First-principles data

Os3IrB4 (space group P-6m2), without spin polarization
functional: r2SCAN
mean atomic volume: 10.4 Å³/atom

Na2Sn2Se3 (space group Cc)
functional: rev-vdW-DF2
mean atomic volume: 28.5 Å³/atom

La2Co3Ni7 (space group Pmma)
functional: r2SCAN
mean atomic volume: 14.3 Å³/atom

Sr5VSb4 (space group P1)
functional: r2SCAN
mean atomic volume: 33.5 Å³/atom